When WMoN2 in P3m1, No. 156 (biaxially strained by -0.5% in the (10-10) plane) is calculated with DFT (PBEsol), the c lattice constant is 11.35 angstrom, the crystallographic density Dx is 12.95 g cm⁻³, the mean nearest-neighbor separation is 2.141 angstrom, the shortest W–neighbor distance in the first coordination shell is 2.118 angstrom, the maximum first-shell bond length around tungsten is 2.224 angstrom and the ε⊥ (normal to the (10-10) plane) is 0.379 %.
When Ba2TiRuO6 in P4/mmm, No. 123 (biaxially strained by +0.5% in the (100) plane) is calculated with DFT (PBE), the c lattice constant is 8.158 angstrom, the crystallographic density Dx is 6.543 g cm⁻³, the mean nearest-neighbor separation is 2.174 angstrom, the shortest Ti–neighbor distance in the first coordination shell is 2.001 angstrom, the maximum first-shell bond length around titanium is 2.019 angstrom and the ε⊥ (normal to the (100) plane) is -0.430 %.
When unstrained SiC (8H, P63mc) is measured, a = 3.078, c = 20.108 Å. When unstrained SiC (α (6H), P63mc) is measured, the density is 3.2 g/cm³. When 8H-SiC (biaxially strained by +0.8% in the (10-10) plane) is calculated with DFT (PBEsol), the c lattice constant is 20.30 angstrom, the crystallographic density Dx is 3.180 g cm⁻³, the mean nearest-neighbor separation is 1.888 angstrom, the shortest C–neighbor distance in the first coordination shell is 1.887 angstrom, the maximum first-shell bond length around carbon is 1.905 angstrom and the ε⊥ (normal to the (10-10) plane) is -0.276 %.
When EuFe2PAs in I4mm, No. 107 (-1.6% [100] uniaxial strain) is calculated with DFT (PBE), the c lattice constant is 10.84 angstrom, the crystallographic density Dx is 7.624 g cm⁻³, the mean nearest-neighbor separation is 2.398 angstrom, the shortest Eu–neighbor distance in the first coordination shell is 3.132 angstrom, the maximum first-shell bond length around europium is 3.886 angstrom and the mean transverse normal strain is 0.763 %.
We ran DFT (PBEsol) on KInClBr in P4mm, No. 99 (biaxially strained by -1% in the (100) plane) and found that its c lattice constant is 7.616 angstrom, its crystallographic density Dx is 4.064 g cm⁻³, its mean nearest-neighbor separation is 3.237 angstrom, its shortest In–neighbor distance in the first coordination shell is 3.299 angstrom, its maximum first-shell bond length around indium is 3.970 angstrom and its ε⊥ (normal to the (100) plane) is 0.636 %.
We ran DFT (PBEsol) on MnNi3Al2 in P4/mmm (-0.75% uniaxial strain along [100]) and found that its c lattice constant is 8.598 angstrom, its crystallographic density Dx is 6.715 g cm⁻³, its mean nearest-neighbor separation is 2.475 angstrom, its shortest Al–neighbor distance in the first coordination shell is 2.469 angstrom, its maximum first-shell bond length around aluminum is 2.487 angstrom and its mean transverse normal strain is 0.320 %.
When hcp Al is calculated with DFT (PBEsol) (remark: doubtful), the c lattice constant is 4.712 angstrom.
In experiments on unstrained W2C (hexagonal (L'3), P63/mmc), the density is 17.34 g/cm³ (X-ray density). In experiments on unstrained W2C (ε-Fe2N type, P-31m), a = 5.184, c = 4.721 Å (powder, quenched from 2370-2670 K, neutron diffraction). When W2C in P-31m, No. 162 (biaxially strained by +1.2% in the (10-10) plane) is calculated with r2SCAN meta-GGA, the c lattice constant is 4.806 angstrom, the crystallographic density Dx is 16.55 g cm⁻³, the mean nearest-neighbor separation is 2.110 angstrom, the shortest C–neighbor distance in the first coordination shell is 2.102 angstrom, the maximum first-shell bond length around carbon is 2.142 angstrom and the ε⊥ (normal to the (10-10) plane) is -0.991 %.
When YSi2NbO8 in I-4, No. 82 (biaxially strained by -0.75% in the (100) plane) is calculated with DFT (PBEsol), the c lattice constant is 10.52 angstrom, the crystallographic density Dx is 5.163 g cm⁻³, the mean nearest-neighbor separation is 1.738 angstrom, the shortest Si–neighbor distance in the first coordination shell is 1.653 angstrom, the maximum first-shell bond length around silicon is 1.664 angstrom and the ε⊥ (normal to the (100) plane) is 0.625 %.
When K4OI2 in I4/mmm, No. 139 (biaxially strained by +1% in the (100) plane) is calculated with DFT (PBE), the c lattice constant is 17.91 angstrom, the crystallographic density Dx is 2.736 g cm⁻³, the mean nearest-neighbor separation is 2.947 angstrom, the shortest I–neighbor distance in the first coordination shell is 3.716 angstrom, the maximum first-shell bond length around iodine is 3.800 angstrom and the ε⊥ (normal to the (100) plane) is -0.450 %.
As measured, unstrained KCoF3 (cubic perovskite, Pm-3m) has a density of 3.821 g/cm³ (298 K, X-ray density). We ran DFT (PBEsol) on KCoF3 in P4/mmm, No. 123 (-2% [100] uniaxial strain) and found that its c lattice constant is 4.077 angstrom, its crystallographic density Dx is 3.981 g cm⁻³, its mean nearest-neighbor separation is 2.160 angstrom, its shortest K–neighbor distance in the first coordination shell is 2.817 angstrom, its maximum first-shell bond length around potassium is 2.871 angstrom and its mean transverse normal strain is 0.691 %.
We ran DFT (PBEsol) on PbSn4Te5 in I4/mmm (+2% uniaxial strain along [100]) and found that its c lattice constant is 31.59 angstrom, its crystallographic density Dx is 6.883 g cm⁻³, its mean nearest-neighbor separation is 3.141 angstrom, its shortest Sn–neighbor distance in the first coordination shell is 3.127 angstrom, its maximum first-shell bond length around tin is 3.176 angstrom and its mean transverse normal strain is -0.607 %.